Calculated properties

HSE06 on r2SCAN geometries predicts that an O atom (bonded to 2 In and 1 Ga; 3.24 Å from the defect) at an O vacancy (charge 0; the missing O was bonded to 3 In; nearest metals In at 1.7 Å, In at 2.0 Å, In at 2.3 Å, Ga at 3.0 Å and Ga at 3.5 Å) in amorphous In-Ga-Zn oxide (In:Ga:Zn = 3:2:1) (remark: such values missed their lab check; a learned potential made the glass) has a ¹⁷O C_Q of 6.13 MHz.